{"compound": "wurtzite GaN with Zn on 6.25% of the cation sites and compensating vacancies on 2.08% of the N sites", "system": "stress-free, one quasi-random Ga45Zn3N47 cell, single domain", "method": "PBEsol", "remark": "not checked against measurements", "elastic constant C11 [GPa]": 316, "elastic constant C12 [GPa]": 122, "elastic constant C13 [GPa]": 89, "elastic constant C33 [GPa]": 352, "elastic constant C44 [GPa]": 83}
{"compound": "beta-gallium(III) oxide", "space_group": "C2/m", "system": "S-for-O substitution (S_O), charge 0, on the O site with 3 Ga at 1.84 to 1.94 Å, atom: O with 3 Ga at 1.85 to 1.95 Å, 2.8 Å from the defect", "method": "PBEsol ΔSCF on r2SCAN geometries", "remark": "such values missed their lab check", "O 1s core-level shift relative to the same site in the perfect crystal [eV]": -0.15, "ΔEB(O 1s) relative to the perfect-crystal O site average [eV]": -0.37}
{"compound": "gaseous Re(NMe2)", "system": "name: (dimethylamido)rhenium", "method": "ωB97X-D3(BJ)", "charge on the Re atom from Hirshfeld population analysis (HPA) [e]": 0.08, "q_Hirshfeld(NMe2) [e]": -0.08, "spin population (Hirshfeld) of the rhenium atom": 3.75, "Hirshfeld spin population on the dimethylamido ligand": 0.25}
{"compound": "clean (111) facet of Pt", "system": "reaction Mo(cht)(CO)3 → Mo(cht)(CO)2* + CO* (Mo(cht)(CO)3 = tricarbonyl(cycloheptatriene)molybdenum), 1.07 nm² supercell", "method": "RPBE//r2SCAN+rVV10", "remark": "not checked against measurements; its electronic state is in doubt", "reaction energy from the separated reactants to the adsorbed products, with the surface annealed [eV]": -0.86}